B6 Cr2 Eu1 in Immm / r2SCAN / volume 9.3 Å³/atom